{"compound": "amorphous InGaZnO4", "system": "Ga atom (bonded to 4 O; 3.92 Å from the defect) at an O vacancy (charge 0; the missing O was bonded to 3 In and 1 Ga; nearest metals Ga at 1.4 Å, In at 1.9 Å, In at 2.2 Å, In at 2.6 Å and Ga at 3.4 Å)", "method": "HSE06 on r2SCAN geometries", "remark": "such values missed their lab check; a learned potential made the glass", "C_Q(⁷¹Ga) [MHz]": 24.1}
{"compound": "amorphous 1:3:2 indium-gallium-zinc oxide", "system": "Ga atom (bonded to 5 O; 3.99 Å from the defect) at interstitial H (charge -1; as H on metal; nearest metals Ga at 1.5 Å, Zn at 2.6 Å, Ga at 3.0 Å, Ga at 3.0 Å and Ga at 3.1 Å)", "method": "LAK on r2SCAN geometries", "remark": "such values missed their lab check; a learned potential made the glass; usually not the lowest form at this charge", "C_Q(⁷¹Ga) [MHz]": -12.7}
{"compound": "amorphous Ga2O3", "system": "Ga atom (bonded to 5 O; 3.42 Å from the defect) at interstitial H (charge -1; as H on metal; nearest metals Ga at 1.7 Å, Ga at 1.8 Å, Ga at 2.6 Å, Ga at 3.2 Å and Ga at 3.4 Å)", "method": "DFT-r2SCAN", "remark": "such values missed their lab check; a learned potential made the glass; usually not the lowest form at this charge; the sign means little, as η is near 1", "C_Q(⁷¹Ga) [MHz]": 13.5, "asymmetry ηQ of the quadrupole coupling tensor": 0.90}